PBE gives Ni15Al4Ge [P4/mmm] an average volume per atom of 11.3 Å^3/atom.